First-principles data

compound  space group  case  theory  result
calcium iridium antimonide CaIrSb2  P4/nmm  193Ir Mössbauer resonance  r²SCAN  nuclear quadrupole splitting of Ir -0.61 mm/s; zz component of the Ir electric-field-gradient tensor in its principal axis system -3.95 ×10²¹ V/m²; asymmetry parameter η of the Ir EFG tensor 0.00
gold rhodium fluoride AuRhF6  R-3  197Au Mössbauer resonance  r²SCAN  nuclear quadrupole splitting of Au -0.22 mm/s; zz component of the Au electric-field-gradient tensor in its principal axis system -2.08 ×10²¹ V/m²; asymmetry parameter η of the Au EFG tensor 0.00
BaIrF6  R-3  193Ir Mössbauer spectrum  r²SCAN  nuclear quadrupole splitting of Ir 7.05 mm/s; zz component of the Ir electric-field-gradient tensor in its principal axis system 45.7 ×10²¹ V/m²; asymmetry parameter η of the Ir EFG tensor 0.00
palladium gold telluride Pd8Au2Te  Immm  197Au Mössbauer resonance  r²SCAN  nuclear quadrupole splitting of Au 0.18 mm/s; zz component of the Au electric-field-gradient tensor in its principal axis system 1.60 ×10²¹ V/m²; asymmetry parameter η of the Au EFG tensor 0.68
Ca4IrAg  C2/c  193Ir Mössbauer spectrum  r²SCAN  nuclear quadrupole splitting of Ir -4.72 mm/s; zz component of the Ir electric-field-gradient tensor in its principal axis system -30.6 ×10²¹ V/m²; asymmetry parameter η of the Ir EFG tensor 0.11
barium gold indium silicide BaAuIn2Si  I4mm  197Au Mössbauer resonance  r²SCAN  nuclear quadrupole splitting of Au -1.64 mm/s; zz component of the Au electric-field-gradient tensor in its principal axis system -15.5 ×10²¹ V/m²; asymmetry parameter η of the Au EFG tensor 0.00
Au-Zn compound AuZn  I41/amd  197Au Mössbauer resonance  r²SCAN  nuclear quadrupole splitting of Au -1.22 mm/s; zz component of the Au electric-field-gradient tensor in its principal axis system -11.5 ×10²¹ V/m²; asymmetry parameter η of the Au EFG tensor 0.00
Y-Pt-Au compound Y3Pt8Au  R3m  197Au Mössbauer resonance  r²SCAN  nuclear quadrupole splitting of Au -0.14 mm/s; zz component of the Au electric-field-gradient tensor in its principal axis system -1.36 ×10²¹ V/m²; asymmetry parameter η of the Au EFG tensor 0.00
Cr-Rh-Ir compound Cr4Rh5Ir4  I4/m  193Ir Mössbauer resonance  r²SCAN  nuclear quadrupole splitting of Ir 0.28 mm/s; zz component of the Ir electric-field-gradient tensor in its principal axis system 1.76 ×10²¹ V/m²; asymmetry parameter η of the Ir EFG tensor 0.48
Y-Ir-Zn compound Y6IrZn5  Cmmm  193Ir Mössbauer resonance  r²SCAN  nuclear quadrupole splitting of Ir 0.65 mm/s; zz component of the Ir electric-field-gradient tensor in its principal axis system 4.04 ×10²¹ V/m²; asymmetry parameter η of the Ir EFG tensor 0.53
Sc-Ir-Pt compound Sc2IrPt  P4/mmm  193Ir Mössbauer resonance  r²SCAN  nuclear quadrupole splitting of Ir -1.58 mm/s; zz component of the Ir electric-field-gradient tensor in its principal axis system -10.2 ×10²¹ V/m²; asymmetry parameter η of the Ir EFG tensor 0.00
YIr3Si2  P6/mmm  193Ir Mössbauer spectrum  r²SCAN  nuclear quadrupole splitting of Ir 2.12 mm/s; zz component of the Ir electric-field-gradient tensor in its principal axis system 13.5 ×10²¹ V/m²; asymmetry parameter η of the Ir EFG tensor 0.29
Rh4IrPt3  C2/m  193Ir Mössbauer spectrum  r²SCAN  nuclear quadrupole splitting of Ir -0.22 mm/s; zz component of the Ir electric-field-gradient tensor in its principal axis system -1.28 ×10²¹ V/m²; asymmetry parameter η of the Ir EFG tensor 0.86
Y-Rh-Au compound Y2RhAu  P4/mmm  197Au Mössbauer resonance  r²SCAN  nuclear quadrupole splitting of Au -0.07 mm/s
palladium iridium bromide PdIrBr6  C2/m  193Ir Mössbauer resonance  r²SCAN+rVV10  nuclear quadrupole splitting of Ir 1.14 mm/s; zz component of the Ir electric-field-gradient tensor in its principal axis system 6.41 ×10²¹ V/m²; asymmetry parameter η of the Ir EFG tensor 0.98
calcium copper gold silicide CaCuAuSi2  I-4m2  197Au Mössbauer resonance  r²SCAN  nuclear quadrupole splitting of Au -0.48 mm/s; zz component of the Au electric-field-gradient tensor in its principal axis system -4.51 ×10²¹ V/m²; asymmetry parameter η of the Au EFG tensor 0.00
Cu-Au-Al compound Cu6AuAl  P-6m2  197Au Mössbauer resonance  r²SCAN  nuclear quadrupole splitting of Au 0.20 mm/s; zz component of the Au electric-field-gradient tensor in its principal axis system 1.90 ×10²¹ V/m²; asymmetry parameter η of the Au EFG tensor 0.00
Sr-Au-In-Ga compound SrAu2InGa  I-4m2  197Au Mössbauer resonance  r²SCAN  nuclear quadrupole splitting of Au -1.09 mm/s; zz component of the Au electric-field-gradient tensor in its principal axis system -10.3 ×10²¹ V/m²; asymmetry parameter η of the Au EFG tensor 0.09
cadmium gold gallium telluride Cd2AuGaTe4  I-42m  197Au Mössbauer resonance  r²SCAN+rVV10  nuclear quadrupole splitting of Au 0.62 mm/s; zz component of the Au electric-field-gradient tensor in its principal axis system 5.81 ×10²¹ V/m²; asymmetry parameter η of the Au EFG tensor 0.00
rubidium gold fluoride Rb6Au4F  P4/mnc  197Au Mössbauer resonance  r²SCAN  nuclear quadrupole splitting of Au -1.81 mm/s; zz component of the Au electric-field-gradient tensor in its principal axis system -16.2 ×10²¹ V/m²; asymmetry parameter η of the Au EFG tensor 0.56
Zr3NiRhAuZn3  P-6  197Au Mössbauer resonance  r²SCAN  nuclear quadrupole splitting of Au 1.91 mm/s; zz component of the Au electric-field-gradient tensor in its principal axis system 18.0 ×10²¹ V/m²; asymmetry parameter η of the Au EFG tensor 0.00
Pd-Ag-Au compound Pd6AgAu  C2/m  197Au Mössbauer resonance  r²SCAN  nuclear quadrupole splitting of Au 0.19 mm/s; zz component of the Au electric-field-gradient tensor in its principal axis system 1.70 ×10²¹ V/m²; asymmetry parameter η of the Au EFG tensor 0.48
pyrochlore La2Ir2O7  -  193Ir Mössbauer resonance  r²SCAN  nuclear quadrupole splitting of Ir -1.87 mm/s; zz component of the Ir electric-field-gradient tensor in its principal axis system -12.1 ×10²¹ V/m²; asymmetry parameter η of the Ir EFG tensor 0.11
La-Au-Zn compound La3AuZn2  P4/mmm  197Au Mössbauer resonance  r²SCAN  nuclear quadrupole splitting of Au -0.72 mm/s; zz component of the Au electric-field-gradient tensor in its principal axis system -6.76 ×10²¹ V/m²; asymmetry parameter η of the Au EFG tensor 0.00
rubidium iridium fluoride Rb4IrF10  I4/m  193Ir Mössbauer resonance  r²SCAN  nuclear quadrupole splitting of Ir 4.22 mm/s; zz component of the Ir electric-field-gradient tensor in its principal axis system 27.4 ×10²¹ V/m²; asymmetry parameter η of the Ir EFG tensor 0.00
cerium iridium aluminum silicide CeIrAl4Si2  P4/mmm  193Ir Mössbauer resonance  r²SCAN  nuclear quadrupole splitting of Ir 1.59 mm/s; zz component of the Ir electric-field-gradient tensor in its principal axis system 10.2 ×10²¹ V/m²; asymmetry parameter η of the Ir EFG tensor 0.26
strontium platinum gold antimonide Sr2Pt3AuSb4  P-4m2  197Au Mössbauer resonance  r²SCAN  nuclear quadrupole splitting of Au -0.88 mm/s; zz component of the Au electric-field-gradient tensor in its principal axis system -8.30 ×10²¹ V/m²; asymmetry parameter η of the Au EFG tensor 0.00
Pd-Au-Sn compound Pd5Au2Sn  I4/mmm  197Au Mössbauer resonance  r²SCAN  nuclear quadrupole splitting of Au 0.28 mm/s; zz component of the Au electric-field-gradient tensor in its principal axis system 2.65 ×10²¹ V/m²; asymmetry parameter η of the Au EFG tensor 0.00
KAuPaTe4  P21/m  197Au Mössbauer spectrum  r²SCAN+rVV10  nuclear quadrupole splitting of Au -2.20 mm/s; zz component of the Au electric-field-gradient tensor in its principal axis system -18.5 ×10²¹ V/m²; asymmetry parameter η of the Au EFG tensor 0.87
Zr-Rh-Ir-In compound ZrRhIrIn  I-4m2  193Ir Mössbauer resonance  r²SCAN  nuclear quadrupole splitting of Ir 0.72 mm/s; zz component of the Ir electric-field-gradient tensor in its principal axis system 4.68 ×10²¹ V/m²; asymmetry parameter η of the Ir EFG tensor 0.00
potassium thallium iridium oxide K2Tl2IrO6  C2/m  193Ir Mössbauer resonance  r²SCAN  nuclear quadrupole splitting of Ir 1.91 mm/s; zz component of the Ir electric-field-gradient tensor in its principal axis system 12.3 ×10²¹ V/m²; asymmetry parameter η of the Ir EFG tensor 0.16
Zr-Ni-Rh-Ir compound ZrNiRhIr  Pmmm  193Ir Mössbauer resonance  r²SCAN  nuclear quadrupole splitting of Ir -1.91 mm/s; zz component of the Ir electric-field-gradient tensor in its principal axis system -11.4 ×10²¹ V/m²; asymmetry parameter η of the Ir EFG tensor 0.75